Simulation summary

Crystal, Symmetry, Case, Theory, Remark, Result
an adlayer of acac on Ir(211), -, "1.09 nm² cell, acac: acetylacetonate", rev-vdW-DF2, -, "work function at a coverage of 0.9 per nm² 4.44 eV; Δq_Bader per adsorbate (mean, negative for electron gain) at 0.9 nm⁻² -0.51 e; work function at a coverage of 1.8 per nm² 3.86 eV; Δq_Bader per adsorbate (mean, negative for electron gain) at 1.8 nm⁻² -0.57 e; work function at a coverage of 2.7 per nm² 4.12 eV; Δq_Bader per adsorbate (mean, negative for electron gain) at 2.7 nm⁻² -0.50 e"
"Cl-covered Mo(110) at a coverage of 3.6 Cl atoms/nm², starting from the clean surface", -, surface unit cell of 0.84 nm², RPBE//r2SCAN+rVV10, r2SCAN+rVV10 missed its lab check on level shifts, WF 4.32 eV; work function shift with respect to the unmodified surface -0.06 eV
W lattice-matched in-plane to an Pd(110) substrate, -, 3-layer film, r2SCAN+rVV10, the program warned about an electronic state; the slab's magnetism may be an artefact, "WF 4.45 eV; nearest-neighbour distance between first-layer atoms and substrate Pd atoms 2.68 Å; Bader charge q per atom, first atomic layer 0.56 e; magnitude of the topmost atomic layer's Hirshfeld magnetic moment per atom (spin only) 0.23 μ_B; top-layer d-band centroid relative to the Fermi energy 0.10 eV"
"S-covered Cu(111) at a coverage of 9.1 S atoms/nm², starting from the clean surface", -, surface unit cell of 0.66 nm², rev-vdW-DF2//r2SCAN+rVV10, "a rebuilt layer, which a real surface needn't reach; r2SCAN+rVV10 missed its lab check on level shifts", WF 5.56 eV; work function shift with respect to the unmodified surface 0.50 eV
bare Al(110), -, 0.90 nm² cell, RPBE//r2SCAN+rVV10, -, WF 4.03 eV
Al3Sc, Pm-3m, "free-standing 0.65 nm diameter [100] nanowire, 8 atoms per repeat, as Al6Sc2", RPBE on rescaled r2SCAN geometries, this method missed its lab check on elements' work functions, work function Φ 3.63 eV
"lone nickel adatom on suspended monolayer graphene with a subnanometre pore of one missing C6 ring, its 6 rim atoms replaced by oxygen", -, "landing site, 66 atoms in the sheet supercell", r2SCAN+rVV10, -, electron work function at the surface on the atom's side 3.71 eV
adsorbed acac layer on Co/Si-terminated CoSi2(110), -, "1.21 nm² cell, acac: acetylacetonate", rev-vdW-DF2, -, "work function at a coverage of 0.8 per nm² 4.60 eV; Δq_Bader per adsorbate (mean, negative for electron gain) at 0.8 nm⁻² -2.19 e; work function at a coverage of 1.6 per nm² 4.44 eV; Δq_Bader per adsorbate (mean, negative for electron gain) at 1.6 nm⁻² -2.73 e; work function at a coverage of 2.5 per nm² 3.94 eV; Δq_Bader per adsorbate (mean, negative for electron gain) at 2.5 nm⁻² -2.25 e"
atomic O overlayer on the Si-terminated (112) plane of WSi2 with tetragonal crystal structure, -, 1.24 nm² surface supercell, rev-vdW-DF2, "the surface itself rearranges; may be far too high, as forms that rebuild the surface were set aside", "work function at a coverage of 12.1 per nm² 5.66 eV; Δq_Bader per adsorbate (mean, negative for electron gain) at 12.1 nm⁻² -1.60 e; work function at a coverage of 12.9 per nm² 5.90 eV; Δq_Bader per adsorbate (mean, negative for electron gain) at 12.9 nm⁻² -1.59 e; work function at a coverage of 14.5 per nm² 6.02 eV; Δq_Bader per adsorbate (mean, negative for electron gain) at 14.5 nm⁻² -1.57 e"
one Pd atom on free-standing monolayer 1H-TaS2 with one S vacancy in the upper face, -, "where it lands from above, in a periodic sheet of 47 atoms", rev-vdW-DF2, -, electron work function at the surface on the atom's side 5.91 eV
Pt, Fm-3m, "free-standing 2.26 nm thick (111) film, 10 atomic layers", DFT (PBEsol), this method missed its lab check on elements' work functions, work function Φ 5.84 eV
Al(CH3) overlayer on Ru(10-11), -, 0.93 nm² surface supercell, rev-vdW-DF2, -, "work function at a coverage of 6.5 per nm² 4.88 eV; Δq_Bader per adsorbate (mean, negative for electron gain) at 6.5 nm⁻² 1.12 e; work function at a coverage of 7.6 per nm² 4.80 eV; Δq_Bader per adsorbate (mean, negative for electron gain) at 7.6 nm⁻² 1.12 e; work function at a coverage of 8.6 per nm² 4.83 eV; Δq_Bader per adsorbate (mean, negative for electron gain) at 8.6 nm⁻² 1.13 e"
Au lattice-matched in-plane to an Pt(110) substrate, -, θ = 1 ML, r2SCAN+rVV10, the slab's magnetism may be an artefact, "WF 5.23 eV; nearest-neighbour distance between first-layer atoms and substrate Pt atoms 2.79 Å; Bader charge q per atom, first atomic layer -0.01 e; magnitude of the topmost atomic layer's Hirshfeld magnetic moment per atom (spin only) 0.00 μ_B; top-layer d-band centroid relative to the Fermi energy -3.34 eV"
Pd lattice-matched in-plane to an Mo(100) substrate, -, 3-layer film, r2SCAN+rVV10, the slab's magnetism may be an artefact, "WF 4.78 eV; nearest-neighbour distance between first-layer atoms and substrate Mo atoms 2.66 Å; Bader charge q per atom, first atomic layer -0.41 e; magnitude of the topmost atomic layer's Hirshfeld magnetic moment per atom (spin only) 0.01 μ_B; top-layer d-band centroid relative to the Fermi energy -1.56 eV"
pseudomorphic Pt on bare TaC(100), -, 3 monolayers, r2SCAN+rVV10, -, "WF 5.53 eV; nearest-neighbour distance between first-layer atoms and substrate C atoms 2.00 Å; Bader charge q per atom, first atomic layer -0.27 e; magnitude of the topmost atomic layer's Hirshfeld magnetic moment per atom (spin only) 0.28 μ_B; top-layer d-band centroid relative to the Fermi energy -2.18 eV"
Au, Fm-3m, "free-standing 0.71 nm thick (111) film, 3 atomic layers", r2SCAN meta-GGA, this method missed its lab check on elements' work functions, work function Φ 5.27 eV
an adlayer of Cp on Ni/Si-terminated NiSi(111), -, 1.54 nm² cell, rev-vdW-DF2, "a forced packing, past saturation", "work function at a coverage of 4.5 per nm² 3.90 eV; Δq_Bader per adsorbate (mean, negative for electron gain) at 4.5 nm⁻² -1.23 e; work function at a coverage of 5.2 per nm² 3.89 eV; Δq_Bader per adsorbate (mean, negative for electron gain) at 5.2 nm⁻² -1.12 e"
"(10-11)-oriented, silicon-terminated hexagonal MoSi2 with an atomic hydrogen overlayer", -, 1.07 nm² surface supercell, rev-vdW-DF2, -, "work function at a coverage of 16.9 per nm² 4.54 eV; Δq_Bader per adsorbate (mean, negative for electron gain) at 16.9 nm⁻² -0.53 e; work function at a coverage of 20.6 per nm² 4.17 eV; Δq_Bader per adsorbate (mean, negative for electron gain) at 20.6 nm⁻² -0.52 e"
pseudomorphic hafnium on a single layer of WS2, -, 2-layer film, r2SCAN+rVV10, -, WF 4.26 eV; nearest-neighbour distance between first-layer atoms and substrate S atoms 2.60 Å; magnitude of the topmost atomic layer's Hirshfeld magnetic moment per atom (spin only) 0.97 μ_B; top-layer d-band centroid relative to the Fermi energy 1.73 eV
adlayer of tmeda on Si-terminated NiSi2(111), -, "1.15 nm² cell, tmeda: tetramethylethylenediamine", rev-vdW-DF2, -, "work function at a coverage of 0.9 per nm² 2.88 eV; Δq_Bader per adsorbate (mean, negative for electron gain) at 0.9 nm⁻² 0.01 e; work function at a coverage of 2.6 per nm² 2.15 eV; Δq_Bader per adsorbate (mean, negative for electron gain) at 2.6 nm⁻² -0.06 e"
one In atom on free-standing pristine graphene, -, "where it lands, in a periodic sheet of 72 atoms", r2SCAN+rVV10, -, electron work function at the surface on the atom's side 3.06 eV
CH3O-covered Al-terminated θ-CuAl2(001), -, 1.46 nm² surface supercell, rev-vdW-DF2, "the surface itself rearranges; may be far too high, as forms that rebuild the surface were set aside", "work function at a coverage of 9.6 per nm² 1.93 eV; work function at a coverage of 10.9 per nm² 2.39 eV; Δq_Bader per adsorbate (mean, negative for electron gain) at 10.9 nm⁻² -0.91 e"
pseudomorphically strained Nb thin film on an adsorbate-free TiC(100) substrate, -, θ = 1 ML, r2SCAN+rVV10, -, "WF 4.18 eV; nearest-neighbour distance between first-layer atoms and substrate C atoms 2.05 Å; Bader charge q per atom, first atomic layer 0.28 e; magnitude of the topmost atomic layer's Hirshfeld magnetic moment per atom (spin only) 0.71 μ_B; top-layer d-band centroid relative to the Fermi energy 0.84 eV"
tetragonal TaAs, I41md, "free-standing (001) slab, 1.17 nm thick,, 8 atomic planes, top and bottom surfaces differ, upper one terminated by Ta", RPBE on rescaled r2SCAN geometries, this method missed its lab check on elements' work functions, mean work function φ (upper and lower surfaces) 4.44 eV